{"compound": "methylated a-SiO2 slab modeling SiOCH, bearing 2.8 Si-CH3 groups and 1.4 OH groups per nm²", "system": "reaction O-H* + Ta(NtBu)(NMe2)3 → O-Ta(NtBu)(NMe2)2* + HNMe2 (Ta(NtBu)(NMe2)3 = (tert-butylimido)tris(dimethylamido)tantalum) at a full inhibitor layer of (dimethylamino)trimethylsilane (bound by SiMe3(NMe2) + H* → SiC3H9* + C2H7N; 0.7 per nm²), surface cell area 1.45 nm², p = 10 Pa", "method": "transition-state theory on HSE06-D3(BJ)//r²SCAN+rVV10", "remark": "not checked against measurements; one patch of a glass that a learned potential made; the slab may have a lower form; with estimated vibrations", "Arrhenius activation energy of the surface reaction starting from the adsorbed state at 250 °C [eV]": 0.63, "log10 of the forward rate constant from the adsorbed state (s⁻¹) at 250 °C": 6.6, "log10 of the reverse rate constant in s⁻¹ at 250 °C": 5.8, "log10 of the reactive sticking probability at 250 °C": -3.8}